Computed values

r2SCAN+rVV10//rev-vdW-DF2 gives CH2CHCH2 adlayer on the Mo(111) surface (1.2 nm² surface supercell) an average formation energy per adsorbate at a coverage of 5.8 nm⁻², relative to gas-phase CH4 and H2 of 2.35 eV.
RPBE//rev-vdW-DF2 gives an adlayer of atomic I on Si-terminated C54-TiSi2(111) (1.36 nm² cell) (remark: not checked against measurements; the surface itself rearranges; at best metastable in rev-vdW-DF2) a ΔE_f per adsorbate at 8.8 nm^-2 vs. I2(g), mean of -0.32 eV.
optB88-vdW//rev-vdW-DF2 predicts that layer of P adatoms on the Si-terminated (112) surface of tetragonal MoSi2 (1.24 nm² surface supercell) (remark: not checked against measurements; the surface itself rearranges; may be far too high, as forms that rebuild the surface were set aside) has an average formation energy per adsorbate at a coverage of 14.5 nm⁻², relative to gas-phase PH3 and H2 of -0.53 eV.
RPBE//rev-vdW-DF2 predicts that the OH adlayer on the Ni/Si-terminated NiSi(010) surface (b < a < c) (1.16 nm² surface supercell) (remark: not checked against measurements; the surface itself rearranges; lies above a mixture of thinner and denser layers in rev-vdW-DF2) has an average formation energy per adsorbate at a coverage of 9.5 nm⁻², relative to gas-phase H2O and H2 of -0.63 eV.